{"formula": "KScTi2O6", "sg": "Amm2", "xc": "DFT-PBE", "electron effective mass [mₑ]": 4.35}
{"formula": "Cu2PtWO6", "sg": "R-3", "xc": "PBE+U", "remark": "doubtful: the gap is so narrow that the bands may be inverted", "electron effective mass [mₑ]": 0.49}
{"formula": "Pb3SnTi2O9", "sg": "Pm", "xc": "DFT-PBEsol", "remark": "doubtful", "electron effective mass [mₑ]": 2.85}
{"formula": "ordered MoSe1.75Te0.25", "sg": "Cm", "case": "+2% [001] uniaxial strain", "xc": "r2SCAN+D3(BJ)", "electron effective mass [mₑ]": 0.70}
{"formula": "PbSrTi2O6", "sg": "P4/mmm", "case": "on the lattice of PbCaTi2O6", "xc": "mBJ", "remark": "doubtful", "electron effective mass [mₑ]": 0.82}
{"formula": "Sc2ReO5", "sg": "P4/n", "xc": "DFT-PBEsol", "remark": "doubtful", "electron effective mass [mₑ]": 0.49}
{"formula": "Ga2AlSb3", "sg": "P3m1", "xc": "PBEsol+D3(BJ)", "electron effective mass [mₑ]": 0.04}
{"formula": "Sn2GaTaO6", "sg": "P4/mmm", "xc": "DFT-PBE", "remark": "doubtful", "electron effective mass [mₑ]": 0.43}